Computed values

| Formula | Case | Functional | Remark | Mean static electronic polarisability [Å3] |
|---|---|---|---|---|
| gaseous MnCp(CO)(OH2) | name: aqua(carbonyl)(cyclopentadienyl)manganese | ωB97M-V without VV10//ωB97X-D3(BJ) | not checked against measurements; a ground state's spin is unsure | 17.4 |
| gaseous Fe(CO)4(NMe3) | name: tetracarbonyl(trimethylamine)iron | ωB97M-V without VV10//ωB97X-D3(BJ) | not checked against measurements | 20.1 |